Calculations on Heusler Ni2VSn (space group Fm-3m) with vdW-DF2 yield a formation enthalpy of 0.04 eV per atom.
With LAK, we obtain for Ca$_{5}$(BO$_{3}$)$_{3}$F (space group Cm, no. 8) a computed band-gap energy of 4.79 eV.
Calculations on tiemannite (HgSe) with r2SCAN yield a C$_{33}$ of 59.4 GPa, a C$_{44}$ of 21.1 GPa and a C$_{66}$ of 21.1 GPa. Experiment gives HgSe (F-43m) a C44 of 23 GPa (single crystal).
With r2SCAN+D3, we obtain for FeGe2 (space group I4/mcm) a cell volume per atom of 14.0 A^3/atom.